formula & space group & system & method & result \\
\hline
ZnSiN$_2$ & R3m & - & GGA-PBEsol & volume 10 Å^3/atom \\
HgZnS$_2$ (11$\bar{2}$0) & P3m1 & film thickness 8.0 Å & HSE06@PBE & electron affinity (EA) 4.2 eV \\